| Compound | Method | Energy of the spin-zero state above the triplet [eV] |
|---|---|---|
| NV⁻ in 3C-SiC with side Ge and back Sn at (+2, +0.8, 0)% strain | r2SCAN energies of spin-polarised determinants | 0.16 |